Computed values

Q: What does r2SCAN on HSE06 geometries give for a vacancy in c-silicon (charge +1, spin 1/2, about D2d symmetry, nucleus: Si with 4 Si at 2.35 to 2.41 Å, 2.39 Å from the atom with the most spin, mean of 4 alike) (remark: the ground state is unsure; may not be the lowest state of this charge; not fully relaxed; not the lowest state that a search found; the isotropic part lacks core polarization)?
A: The A_iso(²⁹Si) is 2.21 MHz and the anisotropic HF interaction constant b for ²⁹Si (defined by A∥ = a + 2b) is 0.69 MHz.

Q: What does HSE06 give for a nitrogen–silicon divacancy in beta-silicon nitride (charge +1, spin 1, on the N site with 3 Si at a mean 1.73 Å, about C1 symmetry, nucleus: Si with 4 N at 1.70 to 1.75 Å, 1.7 Å from the atom with the most spin) (remark: the isotropic part lacks core polarization)?
A: The A_iso(²⁹Si) is 13.9 MHz and the anisotropic HF interaction constant b for ²⁹Si (defined by A∥ = a + 2b) is -0.93 MHz.

Task: estimate the r2SCAN on HSE06 geometries result for the N interstitial in 4H-silicon carbide [P6_3mc, No. 186] (4H polytype, charge +2, spin 1/2, about Cs symmetry, nucleus: Si with 3 C at 1.83 to 1.86 Å and 1 N at 1.84 Å, 1.84 Å from the atom with the most spin, mean of 2 alike) (remark: the isotropic part lacks core polarization).
Answer: A_iso(²⁹Si) 10.7 MHz and anisotropic HF interaction constant b for ²⁹Si (defined by A∥ = a + 2b) -0.39 MHz

Q: What does PBEsol on HSE06 geometries give for the complex formed by C on the Si site and a vacant O site in quartz (silica) [P3_221, No. 154] (charge -1, spin 1/2, about C1 symmetry, nucleus: Si with 4 O at 1.60 to 1.64 Å, 2.78 Å from the atom with the most spin) (remark: the isotropic part lacks core polarization)?
A: The A_iso(²⁹Si) is -66.6 MHz and the anisotropic HF interaction constant b for ²⁹Si (defined by A∥ = a + 2b) is -3.79 MHz.